At the r2SCAN level, a vacancy of Cd in zinc-blende CdTe in F-43m (in its lowest form at each charge) (remark: not checked against measurements) shows an isotropic elastic dipole in charge state -2 with the Fermi level at the VBM (positive for lattice expansion) of -7.8 eV.

According to RPBE, Co_Zr in rock salt zirconium(III) nitride (remark: not checked against measurements) has a triply degenerate eigenvalue of the elastic dipole tensor (> 0 for dilatation of the crystal) of -4.9 eV.

According to r2SCAN, Sc on Zn's site in zinc-blende ZnSe in F-43m (in its lowest form at each charge) (remark: not checked against measurements) has an isotropic elastic dipole in charge state +1 with the Fermi level at the VBM (positive for lattice expansion) of 6.0 eV.